| Compound | System | Method | Remark | Result |
|---|---|---|---|---|
| HBr attack on an In(OH)₂(H₂O)-AsH₂ cluster representing InAs with In–As bond rupture in aqueous medium | 1 M pre-complexed etchant, +3 explicit H2O, new metal-ligand bond forms first | PBE0-D3(BJ)/SMD//B3LYP-D4 | this method missed its lab check; the change with temperature is unreliable; the metal has fewer neighbors than in many solids, so may react far more easily than its film; the metal may hold too few waters; ωB97M-V's barriers on metals are below measured ones | log10 of the Eyring rate per bond in s⁻¹ (80 °C, 1 mol/L of preassociated etchant) -1.2 |
| aqueous reaction SiF₃-CH₃ + H2O (Si–C cleavage, low-k organosilicate cluster model) | +3 explicit H2O, pure H2O, associative | DLPNO-CCSD(T)/CBS//B3LYP-D4 plus ωB97M-V/SMD solvation | this method missed its lab check; the change with temperature is unreliable | log10 of the Eyring rate per bond in s⁻¹ (80 °C, in pure water) -13.1; log10 of the Eyring rate per bond in s⁻¹ (160 °C, in pure water) -9.9 |
| the aqueous cleavage of the Si-F bond of SiH2(SiH3)-F (a cluster model of silicon after a halogen's etch) by water (helped by HF) | 3 further explicit waters, etchant at 1 mol/L, associative path | PBE0-D3(BJ)/SMD//B3LYP-D4 | this method missed its lab check; the change with temperature is unreliable | log10 of the Eyring rate per bond in s⁻¹ (80 °C, 1 mol/L of etchant) 2.7 |
| the aqueous oxidation of the Si-Si bond of Si(OH)3-SiH3 (a cluster model of silicon) by HO2⁻ | 1 further explicit water, etchant at 1 mol/L, multistep oxidation | LC-ωPBE-D3(BJ)/SMD//B3LYP-D4 | this method missed its lab check; the change with temperature is unreliable; with so few waters the separated reactants lie too high, so the etchant seems too reactive | log10 of the Eyring rate per bond in s⁻¹ (80 °C, 1 mol/L of etchant) 5.2 |
| the aqueous cleavage of the Si-O bond of Si(OSiH3)2F-OSiH3 (a cluster model of SiO2) by OH⁻ | 3 further explicit waters, etchant at 1 mol/L, associative path | DLPNO-CCSD(T)/CBS//B3LYP-D4 plus ωB97M-V/SMD solvation | this method missed its lab check; the change with temperature is unreliable | log10 of the Eyring rate per bond in s⁻¹ (80 °C, 1 mol/L of etchant) 4.0 |
| the aqueous oxidation of the Si-Si bond of Si(GeH3)(SiH3)(OH)-SiH3 (a cluster model of SiGe) by H2O2 | 3 further explicit waters, etchant at 1 mol/L, multistep oxidation | r2SCAN-D4/SMD//B3LYP-D4 | this method missed its lab check; the change with temperature is unreliable | log10 of the Eyring rate per bond in s⁻¹ (80 °C, 1 mol/L of etchant) 2.0 |
| HCl attack on a VO(OH)₂-OVO(OH)₂ cluster representing V₂O₅ with V–O bond rupture in aqueous medium | 1 M pre-complexed etchant, +3 explicit H2O, new metal-ligand bond forms first | PBE0-D3(BJ)/SMD//B3LYP-D4 | this method missed its lab check; the change with temperature is unreliable; the metal has fewer neighbors than in many solids, so may react far more easily than its film; the metal may hold too few waters; ωB97M-V's barriers on metals are below measured ones; forms with a further bridge, which can be much lower, were left out | log10 of the Eyring rate per bond in s⁻¹ (80 °C, 1 mol/L of preassociated etchant) 3.4 |
| nucleophilic cleavage by F⁻ of the Si–N bond in the Si(NHSiH₃)(OH)₂-NHSiH₃ cluster model of Si3N4 in aqueous media | explicit solvation by 3 further H2O, 1 mol dm⁻³ etchant, by an associative mechanism | r2SCAN-D4/SMD//B3LYP-D4 | this method missed its lab check; the change with temperature is unreliable; ωB97M-V's Si-N barriers are far below those from measured etch rates | log10 of the Eyring rate per bond in s⁻¹ (80 °C, 1 mol/L of etchant) 3.5 |
| Si-Si bond cleavage in Si(OH)₂F-SiH₃ (a cluster model of silicon) by HF in aqueous solution | explicit solvation by 3 further H2O, 1 mol dm⁻³ etchant, by an associative mechanism | ωB97M-V/C-PCM//B3LYP-D4 | this method missed its lab check; the change with temperature is unreliable | log10 of the Eyring rate per bond in s⁻¹ (80 °C, 1 mol/L of etchant) -2.1 |
| the aqueous cleavage of the Hf-O bond of Hf(OH)3-OHf(OH)3 (a cluster model of HfO2) by acetic acid | 3 further explicit waters, etchant at 1 mol/L, a path on which the metal first binds the new group | PBE0-D3(BJ)/SMD//B3LYP-D4 | this method missed its lab check; the change with temperature is unreliable; the metal has fewer neighbors than in many solids, so may react far more easily than its film; the metal may hold too few waters; ωB97M-V's barriers on metals are below measured ones; forms with a further bridge, which can be much lower, were left out | log10 of the Eyring rate per bond in s⁻¹ (80 °C, 1 mol/L of etchant) 5.5 |
| the aqueous cleavage of the Ge-O bond of GeCl2(OH)-OGeH3 (a cluster model of GeO2) by acid hydrolysis with H3O⁺ | 3 further explicit waters, etchant at 1 mol/L, associative path | LC-ωPBE-D3(BJ)/SMD//B3LYP-D4 | this method missed its lab check; the change with temperature is unreliable | log10 of the Eyring rate per bond in s⁻¹ (80 °C, 1 mol/L of etchant) 1.8; log10 of the Eyring rate per bond in s⁻¹ (160 °C, 1 mol/L of etchant) 1.9 |
| the aqueous oxidation of the Ge-H bond of GeF3-H by peracetic acid | 3 further explicit waters, etchant at 1 mol/L, multistep oxidation | LC-ωPBE-D3(BJ)/SMD//B3LYP-D4 | this method missed its lab check; the change with temperature is unreliable; ωB97M-V's barriers for Ge and SiGe are far above those from measured etch rates | log10 of the Eyring rate per bond in s⁻¹ (80 °C, 1 mol/L of etchant) -8.0 |
| reaction of H₃O⁺(aq) with the SiO₂ model cluster SiF₃-OSi(OSiH₃)₃ that hydrolyzes the Si–O bond | explicit solvation by 3 further H2O, 1 mol dm⁻³ etchant, by an associative mechanism | PBE0-D3(BJ)/SMD//B3LYP-D4 | this method missed its lab check; the change with temperature is unreliable; probably too high, as the hydronium must stay beside the bond | log10 of the Eyring rate per bond in s⁻¹ (80 °C, 1 mol/L of etchant) 0.9; log10 of the Eyring rate per bond in s⁻¹ (160 °C, 1 mol/L of etchant) 0.9 |
| aqueous-phase Si–O bond scission by F⁻ in the Si(OH)₃-OGe(OH)₃ model cluster for the oxide of SiGe | explicit solvation by 3 further H2O, 1 mol dm⁻³ etchant, by an associative mechanism | ωB97M-V/C-PCM//B3LYP-D4 | this method missed its lab check; the change with temperature is unreliable | log10 of the Eyring rate per bond in s⁻¹ (80 °C, 1 mol/L of etchant) 4.7 |
| reaction of H₃O⁺(aq) with the ZrO₂ model cluster ZrF₃-OZr(OH)₃ that hydrolyzes the Zr–O bond | microsolvated by 3 additional H2O, c(etchant) = 1 mol/L, bond hydrolysis | r2SCAN-D4/SMD//B3LYP-D4 | this method missed its lab check; the change with temperature is unreliable; the metal has fewer neighbors than in many solids, so may react far more easily than its film; the metal may hold too few waters; ωB97M-V's barriers on metals are below measured ones; forms with a further bridge, which can be much lower, were left out | log10 of the Eyring rate per bond in s⁻¹ (80 °C, 1 mol/L of etchant) 5.5; log10 of the Eyring rate per bond in s⁻¹ (160 °C, 1 mol/L of etchant) 7.1 |
| the aqueous cleavage of the Si-Si bond of SiF-Si under the dimer of a nine-atom cage cut from Si(100) and capped with H (a cluster model of silicon) by water | 3 further explicit waters, in pure water, direct path with no adduct | r2SCAN-D4/SMD//B3LYP-D4 | this method missed its lab check; the change with temperature is unreliable; a structure keeps a stray imaginary mode; the vibrations don't confirm a saddle; a lower path may exist | log10 of the Eyring rate per bond in s⁻¹ (80 °C, in pure water) -2.0; log10 of the Eyring rate per bond in s⁻¹ (160 °C, in pure water) -0.8 |
| water-induced Ge–Ge bond scission in the Ge(OH)₃-GeH₃ cluster model of germanium in aqueous solution | +3 explicit H2O, pure H2O, associative | LC-ωPBE-D3(BJ)/SMD//B3LYP-D4 | this method missed its lab check; the change with temperature is unreliable; ωB97M-V's barriers for Ge and SiGe are far above those from measured etch rates | log10 of the Eyring rate per bond in s⁻¹ (80 °C, in pure water) -13.7; log10 of the Eyring rate per bond in s⁻¹ (160 °C, in pure water) -10.5 |
| Ti–N bond cleavage in Ti(OH)₃-NHTi(OH)₃ (a cluster model of an oxidized titanium nitride surface) by H₃PO₄ in aqueous solution | 3 additional explicit waters, etchant concentration 1 mol/L, via initial coordination of the entering group to the metal | r2SCAN-D4/SMD//B3LYP-D4 | this method missed its lab check; the change with temperature is unreliable; the metal has fewer neighbors than in many solids, so may react far more easily than its film; the metal may hold too few waters; ωB97M-V's barriers on metals are below measured ones; forms with a further bridge, which can be much lower, were left out | log10 of the Eyring rate per bond in s⁻¹ (80 °C, 1 mol/L of etchant) 7.4; log10 of the Eyring rate per bond in s⁻¹ (160 °C, 1 mol/L of etchant) 8.4 |
| aqueous cleavage of the Zn-O bond of Zn(OH)(H2O)2-OIn(OH)2(H2O) (a cluster model of an oxide of In, Ga, Zn or Sn, such as IGZO or ITO) by water | hydrolysis pathway, in pure water, 3 extra water molecules treated explicitly | ωB97M-V/C-PCM//B3LYP-D4 | this method missed its lab check; the change with temperature is unreliable; the metal has fewer neighbors than in many solids, so may react far more easily than its film; the metal may hold too few waters; ωB97M-V's barriers on metals are below measured ones; forms with a further bridge, which can be much lower, were left out | log10 of the Eyring rate per bond in s⁻¹ (80 °C, in pure water) 6.1; log10 of the Eyring rate per bond in s⁻¹ (160 °C, in pure water) 6.3 |
| the aqueous cleavage of the Al-O bond of Al(OH)2(H2O)-OSi(OH)3 (a cluster model of a silicate of Al) by H2PO4⁻ | 3 further explicit waters, etchant at 1 mol/L, a path on which the metal first binds the new group | ωB97M-V/C-PCM//B3LYP-D4 | this method missed its lab check; the change with temperature is unreliable; the metal has fewer neighbors than in many solids, so may react far more easily than its film; the metal may hold too few waters; ωB97M-V's barriers on metals are below measured ones; forms with a further bridge, which can be much lower, were left out | log10 of the Eyring rate per bond in s⁻¹ (80 °C, 1 mol/L of etchant) 4.5; log10 of the Eyring rate per bond in s⁻¹ (160 °C, 1 mol/L of etchant) 6.0 |
| aqueous cleavage of the Si-O bond of Si(OSi(OH)3)2F-OSi(OH)3 (a cluster model of SiO2) by acid hydrolysis with H3O⁺ | explicit solvation by 3 further H2O, 1 mol dm⁻³ etchant, by an associative mechanism | LC-ωPBE-D3(BJ)/SMD//B3LYP-D4 | this method missed its lab check; the change with temperature is unreliable; probably too high, as the hydronium must stay beside the bond | log10 of the Eyring rate per bond in s⁻¹ (80 °C, 1 mol/L of etchant) -2.6; log10 of the Eyring rate per bond in s⁻¹ (160 °C, 1 mol/L of etchant) -1.7 |
| the aqueous oxidation of the Si-Si bond of SiHF-Si on an edge of a ten-atom cage cut from silicon and capped with H, as on a (100) face (a cluster model of silicon) by HO2⁻ | 3 further explicit waters, etchant at 1 mol/L, multistep oxidation | LC-ωPBE-D3(BJ)/SMD//B3LYP-D4 | this method missed its lab check; the change with temperature is unreliable | log10 of the Eyring rate per bond in s⁻¹ (80 °C, 1 mol/L of etchant) 5.8 |
| H₃PO₄ attack on a Si(OSiH₃)₃-OSiH₃ cluster representing SiO₂ with Si–O bond rupture in aqueous medium | explicit solvation by 3 further H2O, 1 mol dm⁻³ etchant, by an associative mechanism | r2SCAN-D4/SMD//B3LYP-D4 | this method missed its lab check; the change with temperature is unreliable | log10 of the Eyring rate per bond in s⁻¹ (80 °C, 1 mol/L of etchant) -0.4; log10 of the Eyring rate per bond in s⁻¹ (160 °C, 1 mol/L of etchant) -0.2 |
| H₃PO₄-induced splitting of the Si–N bond in a water-solvated silicon nitride cluster (Si(NH₂)F₂-NH₂) | explicit solvation by 3 further H2O, 1 mol dm⁻³ etchant, by an associative mechanism | PBE0-D3(BJ)/SMD//B3LYP-D4 | this method missed its lab check; the change with temperature is unreliable; ωB97M-V's Si-N barriers are far below those from measured etch rates | log10 of the Eyring rate per bond in s⁻¹ (80 °C, 1 mol/L of etchant) 4.5; log10 of the Eyring rate per bond in s⁻¹ (160 °C, 1 mol/L of etchant) 6.3 |
| aqueous cleavage of the Si-Si bond of SiH2(OH)-SiH2PH2 (a cluster model of phosphorus-doped silicon) by HF2⁻ | explicit solvation by 3 further H2O, 1 mol dm⁻³ etchant, by an associative mechanism | ωB97M-V/C-PCM//B3LYP-D4 | this method missed its lab check; the change with temperature is unreliable | log10 of the Eyring rate per bond in s⁻¹ (80 °C, 1 mol/L of etchant) 1.9 |
| reaction of H₃O⁺(aq) with the Sc₂O₃ model cluster ScF₂(H₂O)-OSc(OH)₂(H₂O) that hydrolyzes the Sc–O bond | microsolvated by 3 additional H2O, c(etchant) = 1 mol/L, bond hydrolysis | r2SCAN-D4/SMD//B3LYP-D4 | this method missed its lab check; the change with temperature is unreliable; the metal has fewer neighbors than in many solids, so may react far more easily than its film; the metal may hold too few waters; ωB97M-V's barriers on metals are below measured ones; forms with a further bridge, which can be much lower, were left out | log10 of the Eyring rate per bond in s⁻¹ (80 °C, 1 mol/L of etchant) 5.6; log10 of the Eyring rate per bond in s⁻¹ (160 °C, 1 mol/L of etchant) 6.6 |
| Ge–O bond cleavage in Ge(OH)₃-OH by HF with H₃O⁺ in aqueous solution | 1 M pre-complexed etchant, +3 explicit H2O, associative route | ωB97M-V/C-PCM//B3LYP-D4 | this method missed its lab check; the change with temperature is unreliable | log10 of the Eyring rate per bond in s⁻¹ (80 °C, 1 mol/L of preassociated etchant) 4.9 |
| the aqueous cleavage of the Si-N bond of SiF3-N(SiH3)2 (a cluster model of silicon nitride) by water | 3 further explicit waters, in pure water, associative path | r2SCAN-D4/SMD//B3LYP-D4 | this method missed its lab check; the change with temperature is unreliable; ωB97M-V's Si-N barriers are far below those from measured etch rates | log10 of the Eyring rate per bond in s⁻¹ (80 °C, in pure water) 6.9; log10 of the Eyring rate per bond in s⁻¹ (160 °C, in pure water) 6.9 |
| Hf–O bond cleavage in Hf(OH)₃-OHf(OH)₃ (a cluster model of HfO₂) by HF₂⁻ in aqueous solution | 2 additional explicit waters, etchant concentration 1 mol/L, via initial coordination of the entering group to the metal | LC-ωPBE-D3(BJ)/SMD//B3LYP-D4 | this method missed its lab check; the change with temperature is unreliable; the metal has fewer neighbors than in many solids, so may react far more easily than its film; the metal may hold too few waters; ωB97M-V's barriers on metals are below measured ones; forms with a further bridge, which can be much lower, were left out | log10 of the Eyring rate per bond in s⁻¹ (80 °C, 1 mol/L of etchant) 3.2 |
| aqueous cleavage of the Si-N bond of Si(OH)2-NH in the ring Si(OH)2NH(SiH2NH)2 (a cluster model of silicon nitride) by water | direct mechanism in pure water, no adduct, 3 extra explicit H2O | r2SCAN-D4/SMD//B3LYP-D4 | this method missed its lab check; the change with temperature is unreliable; ωB97M-V's Si-N barriers are far below those from measured etch rates | log10 of the Eyring rate per bond in s⁻¹ (80 °C, in pure water) -1.0; log10 of the Eyring rate per bond in s⁻¹ (160 °C, in pure water) 0.0 |
| aqueous-phase Ge–Ge cleavage reaction of Ge(OH)₃-GeH₃ (a cluster model for Ge) with F⁻ | explicit solvation by 3 further H2O, 1 mol dm⁻³ etchant, by an associative mechanism | r2SCAN-D4/SMD//B3LYP-D4 | this method missed its lab check; the change with temperature is unreliable; ωB97M-V's barriers for Ge and SiGe are far above those from measured etch rates | log10 of the Eyring rate per bond in s⁻¹ (80 °C, 1 mol/L of etchant) -6.1 |
| Si(CH₃)₂(NH₂)–NHSiH₃ + H2O (aqueous Si–N cleavage assisted by H₃PO₄, SiCN cluster model) | explicit solvation by 3 further H2O, 1 mol dm⁻³ etchant, by an associative mechanism | r2SCAN-D4/SMD//B3LYP-D4 | this method missed its lab check; the change with temperature is unreliable; ωB97M-V's Si-N barriers are far below those from measured etch rates | log10 of the Eyring rate per bond in s⁻¹ (80 °C, 1 mol/L of etchant) 6.7; log10 of the Eyring rate per bond in s⁻¹ (160 °C, 1 mol/L of etchant) 7.5 |